DFT results

At the transition-state theory on ωB97M-V//r2SCAN+rVV10 level, the ligand transfer F* + SiCl2(CH3)2 → Cl* + SiFCl(CH3)2, which hands Cl to a top Ga atom (originally bonded to 3 N and 3 F) on GaN(0001), with three F for every four top Ga atoms (1.40 nm² cell) (remark: r2SCAN+rVV10 missed its lab check on barriers; a higher saddle may lie on the way; other bonds change too; the polar slab has an unscreened field; the products lie above the transition state) shows a log10 of the rate constant of crossing the barrier in s⁻¹ (from the adsorbed state, 150 °C) of 8.9, a log10 of the rate constant of crossing the barrier in s⁻¹ (from the adsorbed state, 250 °C) of 9.6 and a log10 of the rate constant of crossing the barrier in s⁻¹ (from the adsorbed state, 350 °C) of 10.1. According to LC-ωPBE-D3(BJ)/SMD//B3LYP-D4, the aqueous wet-etch step in which water, with help from H3PO4, breaks the Si-F bond of the fluorinated SiO2 model cluster Si(OSiH3)3-F (3 additional explicit H₂O, etchant at 1 mol L⁻¹, associative reaction path) (remark: this method missed its lab check) has a Gibbs energy of the second intermediate relative to the separated reactants (adduct, 25 °C) of 50.4 kJ/mol. At the optB88-vdW//rev-vdW-DF2 level, the step MoO2Br2* + SiCl3* → MoO2Br* + SiBrCl3* on the Mo/Si-terminated (110) facet of tetragonal MoSi2 (remark: the same calculation in rev-vdW-DF2 missed its lab check) shows an activation barrier from the separately adsorbed reactants of 0.70 eV. According to LAK on r2SCAN geometries, an O atom (bonded to 3 Ga and 1 Zn; to 2 Ga and 1 Zn without the defect; 3.58 Å from the defect) at interstitial H (charge -1; as a hydroxyl; nearest metals Ga at 2.5 Å, Zn at 2.5 Å, Ga at 2.6 Å, Ga at 2.7 Å and Ga at 2.9 Å) in non-crystalline Ga-Zn oxide of metal composition Ga:Zn = 5:1 (remark: such values missed their lab check; a learned potential made the glass; metals trap two of the electrons) has a quadrupole coupling C_Q of ¹⁷O of 2.67 MHz. According to PBEsol at r2SCAN's lattice, the carbon–germanium complex (CN–GeAl) in AlN (Cs geometry, charge q = 0) has a bond length C-Ge (at the defect) of 1.847 Å. According to DD-PBE0 on HSE06 geometries, C on Si's site next to Zr on Si's site in α-quartz SiO2 [P3221] (charge +1, spin 1/2, about C1 symmetry, nucleus: Si with 4 O at 1.60 to 1.63 Å, 3.4 Å from the atom with the most spin) has a net spin on the atom (in its Voronoi cell) of -0.001 electrons. According to r2SCAN+rVV10, the etch step (*N)2(*NH)SiF + HF(g) → (*N)2SiF2···*NH2 (HF adding across the Si-N back bond (to *NH); biaxially strained by +2%) on β-Si3N4(0001) with 6.0 NH2 and 6.0 NH per nm² (1.56 nm² cell) (remark: this method missed its lab check on barriers; a higher saddle may lie on the way) has an activation barrier (from the adsorbed state) of 1.30 eV. At the PBEsol ΔSCF on r2SCAN geometries level, the silver–gallium complex (AgZn–GaZn) in ZnO (charge 0, atom: O with 1 Ga at 1.82 Å, 2 Zn at 1.96 to 1.97 Å and 1 Ag at 2.37 Å, 1.8 Å from the defect) (remark: such values missed their lab check) shows a core-level O 1s binding-energy shift (relative to the perfect crystal) of 0.05 eV. According to r2SCAN+rVV10, a single Co adatom on Ag(100) has a distance to the nearest Ag atom (at the easiest hop's saddle) of 2.49 Å, a height above the clean surface's outermost atom (at the easiest hop's saddle) of 1.91 Å, a Bader charge (at the easiest hop's saddle) of 0.17 e and a magnitude of its Hirshfeld spin moment (at the easiest hop's saddle) of 2.21 μB. According to PBEsol, Ni at the coincidence interface of Rh(111) with Ti(0001) (one solute atom per 1.00 nm², matched at 16:13 surface cells, rotated by 13.9°, Ti strained by 1.6% and 1.6%) (remark: the same calculation in r2SCAN missed its lab check; an idealized interface, with no sites tried inside the Ti; a lower structure may exist; the conductor would break within itself first) has a Rice-Wang change in the work of separation per solute atom (negative if embrittling) (solute on the Ti fracture surface) of -0.16 eV. At the r2SCAN-D4//ωB97X-D3(BJ) level, the gas-phase dissociative electron attachment e⁻ + Hf(NMe2)3(NSi2H6) → Hf(NMe2)2(NSi2H6) + NMe2⁻ (remark: not checked against measurements) shows a thermochemical threshold energy at 0 K of 3.47 eV. According to HSE06 on r2SCAN geometries, an In atom (bonded to 4 O; 3.31 Å from the defect) at an O vacancy (charge +2; the missing O was bonded to 2 In and 2 Zn; nearest metals In at 2.2 Å, Zn at 2.2 Å, In at 2.4 Å, Zn at 2.5 Å and Zn at 3.2 Å) in amorphous In-Zn oxide (In:Zn = 1:5) (remark: such values missed their lab check, which had only other elements; a learned potential made the glass; the structure isn't a minimum in HSE06; the sign means little, as η is near 1) has a quadrupole coupling C_Q of ¹¹⁵In of 180 MHz.